Task: estimate the r2SCAN result for a normal Ge–Ge bond close to the interface between a nitrided GeO2 film and a (001)-oriented Ge substrate (1.1 Å from interface 2 on the Ge side) (remark: one site in one model; one charge is only metastable; its rebonding leaves an atom further out short of a bond; the same calculation in HSE06 missed its lab check).
Answer: defect level (+2/+1) above EV of germanium -0.11 eV and defect level (+1/0) above EV of germanium -1.34 eV

Task: estimate the HSE06 result for a Ge vacancy near the HfO2/Ge(001) interface (3.2 Å into the germanium beneath its HfO2-covered top (001) surface (interface 1), position bonded to 4 Ge) (remark: one site in one model; one charge is only metastable; includes a wider rearrangement of the stack; not converged with the cell's size; an unsure charge correction; this method missed its lab check).
Answer: defect level (+1/-1) above EV of germanium 0.68 eV, (+1/-1) charge transition level below the CBM of Ge -0.02 eV, (+1/-1) charge transition level above the a-HfO2 VBM 2.53 eV and depth of the (+1/-1) defect level below the conduction band edge of amorphous HfO2 3.02 eV